| Compound | Symmetry | System | Functional | Remark | Result |
|---|---|---|---|---|---|
| C on Si's site near the interface of nitrided SiO2 on 4H-SiC(11-20) | - | 2.3 Å into the 4H-SiC from interface 2, at a site bonded to 3 C + 1 N | DFT-HSE06 | one site in one model; shallow levels aren't counted | lowest-energy charge state throughout the 4H-SiC gap 0.00 e |
| SiC | P63mc | decohesion between adjacent (01-12) planes, polytype 4H, one plane's atoms split between the two cleavage faces, C termination on each | DFT-r2SCAN | may depend on the slab's thickness; this cut was chosen for its relaxed work, and a flat one may break fewer bonds | max. atomic magnetic moment (rigid cleavage, fully separated) 0.52 Bohr magnetons |
| P42/nmc-phase ZrO2 whose cation sites are 12.5% Cr and whose O sites are 3.12% vacant, the vacancies compensating the dopant | - | fully relaxed, single Zr28Cr4O62 SQS | DFT-PBEsol | not checked against measurements; the tetragonal cell is distorted, and is tetragonal only on average | pseudocubic lattice parameter, shortest axis 5.043 angstrom; length of the middle pseudocubic axis 5.086 angstrom; maximum pseudocubic lattice parameter 5.117 angstrom |
| hydroxylated m-HfO2(-111) with terminal and bridging OH coverages of 2.3 and 2.3 nm⁻² | - | C atom (bonded to 3 H and Ga; C-Ga 1.97 Å) of intact adsorbed GaMe3, surface coverage 0.76 nm⁻² | r²SCAN ΔSCF on r²SCAN+rVV10 geometries | its lab check passed, but had no case like this | BE(C 1s) relative to E_vac of the surface prior to adsorption (single-line experimental calibration) 288.33 eV |
| CdSe | P63mc | 1/3[1-100](0001) slip, glide-type plane, not shuffle | DFT-r2SCAN | not checked against measurements | unstable stacking fault energy γ_usf with relaxation only normal to the slip plane 579 mJ/m²; position of the unstable stacking fault as a fraction of the slip vector (normal relaxation only) 0.5; maximum restoring stress, relaxation along the plane normal only 7.68 GPa; GSFE at full slip (normal relaxation only) 5.6 mJ/m² |
| ZnO | - | point defect N_O, charge 0, spin 1/2, about Cs symmetry, nucleus: O with 4 Zn at 1.97 to 1.99 Å, 3.16 Å from the atom with the most spin, mean of 2 alike | DD-PBE0 on HSE06 geometries | its structure isn't quite that of the measured centre | isotropic part of the ¹⁷O hyperfine tensor -7.62 MHz; ¹⁷O axial hyperfine parameter b with A∥ = a + 2b -5.04 MHz; nuclear quadrupole coupling constant of ¹⁷O -0.31 MHz; Voronoi spin population of the atom 0.028 electrons |
| Ta | Im-3m | Te replacing Ta at the coherent twin interface with (112) twin plane, after in-plane rigid-body translation from the ideal configuration | RPBE on r²SCAN geometries | not checked against measurements; the reference site may not be converged | E_seg at the site nearest the fault plane, negative for binding -0.162 eV |
| gas-phase dissociation CuMe2⁻ → CuMe + CH3⁻ | - | - | ωB97M-V//ωB97X-D3(BJ) | not checked against measurements; the double hybrid and the other functionals disagree | E_diss at 0 K 3.43 eV |